Simulation summary

According to PBE, the point defect N$_{O}$ in silver monoxide (P4$_{2}$/mmc, no. 131) (doped with 6.25% nitrogen) has a density of electronic states g(E) within roughly 0.4 eV on either side of the Fermi level of 0.471 states/eV per atom.
At the PBEsol level, ordered Hf$_{0.5}$Zr$_{0.5}$C (R-3m, no. 166) shows a density of electronic states g(E) within roughly 0.4 eV on either side of the Fermi level of 0.158 states/eV per atom.
At the PBEsol level, C15 MgZn2 (Fd-3m) (remark: doubtful: the k-mesh, or the interpolation on it, may be too coarse) shows a density of electronic states g(E) within roughly 0.4 eV on either side of the Fermi level of 0.296 states/eV per atom.
At the r2SCAN+rVV10 level, a neutral As-on-In antisite in Pt10In2AsP (Pmmm) (28-atom cell) shows a density of electronic states g(E) within roughly 0.4 eV on either side of the Fermi level of 0.295 states/eV per atom.